{"formula": "Co₁₅FeNi₄", "sg": "No. 123", "case": "under 7.5 GPa pressure", "xc": "r²SCAN", "net magnetic moment μ [μB per atom]": 1.62}
{"formula": "CoNi₆Sn", "sg": "No. 123", "xc": "rSCAN", "net magnetic moment μ [μB per atom]": 0.57}
{"formula": "CoNi₂Ti", "sg": "No. 123", "xc": "PBEsol", "net magnetic moment μ [μB per atom]": 0.18}
{"formula": "Ga₄Mn", "sg": "No. 229", "xc": "r2SCAN+rVV10", "remark": "not the ground state", "net magnetic moment μ [μB per atom]": 0.17}
{"formula": "CaCrMnP₂", "sg": "No. 119", "xc": "optB86b-vdW", "net magnetic moment μ [μB per atom]": 0.61}
{"formula": "Ag₂GdIn", "sg": "No. 225", "xc": "r²SCAN", "net magnetic moment μ [μB per atom]": 1.81}
{"formula": "MnFePd2Ni4", "sg": "P4/mmm", "case": "+1% biaxial strain in the (001) plane", "xc": "PBEsol", "net magnetic moment μ [μB per atom]": 1.23}
{"formula": "Pu3Al", "sg": "P4mm", "xc": "GAM", "net magnetic moment μ [μB per atom]": 0.00}
{"formula": "Cu₇Nb", "sg": "No. 225", "case": "(001) in-plane biaxial strain of +1.6%", "xc": "OFR2", "remark": "doubtful", "net magnetic moment μ [μB per atom]": 0.21}
{"formula": "GeMn₅", "sg": "No. 155", "xc": "optB88-vdW", "remark": "not the ground state", "net magnetic moment μ [μB per atom]": 0.43}
{"formula": "BiCeTe", "sg": "No. 129", "case": "under biaxial strain of -4.5% in the (100) plane, other dimensions fixed", "xc": "BEEF-vdW", "net magnetic moment μ [μB per atom]": 0.26}
{"formula": "InPd₆V", "sg": "No. 123", "case": "under 2.5 GPa pressure", "xc": "r2SCAN+D3(BJ)", "net magnetic moment μ [μB per atom]": 0.14}
{"formula": "FeNi5", "sg": "P-62m", "case": "on the lattice of PdNi5", "xc": "PBEsol", "net magnetic moment μ [μB per atom]": 0.98}
{"formula": "CMn₂Sn₂Zr₂", "sg": "No. 139", "xc": "r²SCAN", "net magnetic moment μ [μB per atom]": 1.05}
{"formula": "GeNi₇", "sg": "No. 187", "case": "(0001) in-plane biaxial strain of +3.6%", "xc": "HSE06", "remark": "doubtful: the cell isn't fully relaxed", "net magnetic moment μ [μB per atom]": 0.72}
{"formula": "rock-salt neptunium monotelluride", "xc": "TASK", "net magnetic moment μ [μB per atom]": 2.43}
{"formula": "CoFe₄NiPd₂", "sg": "No. 139", "case": "(001) in-plane biaxial strain of +2.4%", "xc": "r²SCAN", "net magnetic moment μ [μB per atom]": 1.94}
{"formula": "Fe₇Ni₃", "sg": "No. 12", "case": "-1% [001] uniaxial strain", "xc": "r²SCAN", "net magnetic moment μ [μB per atom]": 2.10, "measured": "unstrained Fe0.7Ni0.3 (alloy, fcc, Fm-3m): saturation moment per atom 1.16 μB (powder, 5 K, 5 μm single-crystal particles, magnetization curve extrapolation)"}
{"formula": "Sr3Fe3Si2SbO14", "sg": "P321", "case": "spins up-up-down", "xc": "HSE06", "net magnetic moment μ [μB per atom]": 0.22}
{"formula": "Au₉MnTi₂", "sg": "No. 123", "xc": "optPBE-vdW", "net magnetic moment μ [μB per atom]": 0.65}
{"formula": "Co₂Fe₃Mn₂Pt", "sg": "No. 12", "case": "+3.6% [001] uniaxial strain", "xc": "PBEsol", "net magnetic moment μ [μB per atom]": 2.21}
{"formula": "Ni5Pd", "sg": "P4/mmm", "case": "spins ferromagnetic", "xc": "MS-B86bl", "net magnetic moment μ [μB per atom]": 0.64}
{"formula": "Co₄Pt₂TaTi", "sg": "No. 25", "xc": "PBEsol", "net magnetic moment μ [μB per atom]": 0.31}
{"formula": "CmPt₂", "sg": "No. 227", "case": "under 6 GPa pressure", "xc": "WC", "net magnetic moment μ [μB per atom]": 2.30}